Crystal; Symmetry; Case; Theory; Remark; Formation energy from the elements [eV atom⁻¹]
In8P3As5; Amm2; Amm2 order with 54% unlike pairs; LAK; doubtful: it includes the strain energy of another functional's geometry; -0.44
RuCoSi2; P21, monoclinic; -; DFT (PBEsol); -; -0.67
Fe4P; P-43m, cubic; -; PET-OMat-S (machine-learned potential); -; 0.52
SrSi6N8; Imm2, orthorhombic; -; PBEsol+D3(BJ); -; -1.47